{"compound": "ordered Cd₀.₈Zn₀.₂Se₀.₂Te₀.₈", "space_group": "No. 160", "method": "LDA", "calculated band gap [eV]": 0.31}
{"compound": "NbMoRuC", "space_group": "P-6m2", "method": "mBEEF", "density of states within about 0.4 eV of the Fermi level [states/eV per atom]": 0.592}
{"compound": "RhAl₆Ge₂", "space_group": "No. 157", "system": "neutral Rh antisite on the Ge site (RhGe), 54-atom host supercell", "method": "r2SCAN", "mean outward shift of the defect site's first shell of neighbours [Å]": -0.211, "largest shift of a host atom [Å]": 0.379}
{"compound": "AgAlTe₂ (silver aluminum telluride)", "space_group": "No. 122", "system": "Fe substituting for Ag (FeAg), on 1 of 8 sublattice sites", "method": "r²SCAN+rVV10", "net spin moment of the cell [μB]": 3, "largest spin moment on one atom [μB]": 2.848}